DFT results

At the DFT (PBEsol) level, the (11-20) surface plane of NiAl6 intermetallic (space group No. 166) (5.6 Å thick film) shows a surface energy of 1.26 J/m².

According to DFT-LDA, a neutral W_Ti center in WTiSe2Te2 (space group No. 187) (supercell size: 24 atoms) has a density of states within about 0.4 eV of the Fermi level of 0.486 states/eV per atom.

At the DFT-LDA level, a sheet of InSb2S4Cl (space group C2/m) (2 layers) shows an electron affinity of 4.67 eV.

At the r²SCAN+rVV10 level, a neutral Vac_Se center (site 2 of 3) in ordered GeS0.25Se0.375Te0.375 (space group No. 6) (relative to the pure elements, supercell of 32 atoms) (remark: doubtful: it includes the strain energy of another functional's geometry) shows a formation energy of 2.59 eV.

According to DFT (PBE), ordered Ga0.5Al0.5P0.5Sb0.5 (11-20) (space group No. 160) (6.2 Å thick film) (remark: doubtful: so small a gap may close between the k-points) has a calculated band gap of 0.02 eV.

At the DFT (PBE) level, the (0001) surface plane of scandium oxide (Sc2O3) (space group No. 167) (9.4 Å thick film) shows an electron affinity of 3.99 eV.

According to rVV10, a neutral Ti_Pb center (site 2 of 2) in lead tin titanium oxide (Pb2SnTiO6) (space group No. 160) (relative to the pure elements, supercell of 30 atoms) (remark: doubtful: it includes the strain energy of another functional's geometry) has a formation energy of -0.14 eV.

At the DFT-LDA level, the (11-20) surface plane of scandium cadmium indium oxide (ScCdInO4) (space group No. 160) (7.0 Å thick film) shows an ionization energy of 6.00 eV.

At the r2SCAN meta-GGA level, the (11-20) surface of CdZnSe2 (space group R3m) (4.1 Å film) shows a surface energy of 0.29 J/m².

According to DFT (PBE), a two-dimensional crystal of vanadium hafnium sulfide (VHfS4) (space group No. 10) (thickness 1 layer) (remark: doubtful: it includes the strain energy of another functional's geometry) has a formation energy of -1.22 eV per atom.

According to DFT (PBE), a neutral Vac_O center in t-HfO2 (+1% biaxial strain in the (001) plane, 24-atom supercell) has a largest shift of a host atom of 0.075 Å.

At the Stillinger-Weber (force field) level, Cd2Zn3S3Se2 (space group R3m) shows a volume of 23.0 Å³ per atom.

At the WC level, the (110) surface of α-CsCl (space group Pm-3m) (14.4 Å film) shows an ionization energy of 5.41 eV. Measurements on CsCl (Pm-3m) find an ionisation energy of 7.71 eV (photoelectric threshold).

According to DFT-LDA, Sn3Pb3Ge6Si8 (space group No. 6) (remark: doubtful: it includes the strain energy of another functional's geometry) has an energy of mixing from Sn3Ge3Si4 and Pb3Ge3Si4 in the Cm structure of 1.736 meV/atom.

At the PBE+D3(BJ) level, a sheet of InGaS2 (space group R3m) (2 layers) (remark: doubtful) shows an electron affinity of 4.32 eV.

At the PBE+D3(BJ) level, Ga3Sb2P (0 1 0) (space group No. 44) (12.5 Å thick film) shows an ionization energy of 4.46 eV.